{"compound": "Si0.5Ge0.5(100), with OH on each dimer's Si and H on its Ge, on alternate sides of the row", "system": "Ru atom (in O3Ru; bonded to 3 O, and to Ge of the surface) of reacted RuO4 (split into O2Ru (on Ge and Si), O (on Si) and O (on Ge and Si)), coverage 0.82 per nm²", "method": "r²SCAN on r²SCAN+rVV10 geometries", "remark": "one random arrangement of the alloy; other products may be lower", "atoms-in-molecules (AIM) charge on Ru in the ground state [e]": 1.03}
{"compound": "(0001) face of ruthenium with 25% of its hcp hollows filled by oxygen in a 2×2 superstructure", "system": "surface Ru atom (bonded to O and 9 Ru, and to Mo of the adsorbate; 1.3 Å below the adsorbate-free surface's top heavy atom) beside intact adsorbed Mo(NtBu)2(NMe2)2, adsorbed at a surface density of 0.57 × 10¹⁴ per cm²", "method": "r²SCAN on r²SCAN+rVV10 geometries", "atoms-in-molecules (AIM) charge on Ru in the ground state [e]": 0.05, "Bader charge on Ru in the core-hole state, including the charge of the hole [e]": -0.26}
{"compound": "intermetallic OsAl", "space_group": "Pm-3m", "system": "Ru-on-Os substitution (Ru_Os)", "method": "r2SCAN", "q_Bader(Ru) [e]": -1.81, "Ru magnetic moment [μ_B]": 0, "Ω_rel [Å³]": -0.4, "shortest ruthenium-aluminum distance [angstrom]": 2.58, "shortest ruthenium-osmium distance [angstrom]": 3.00}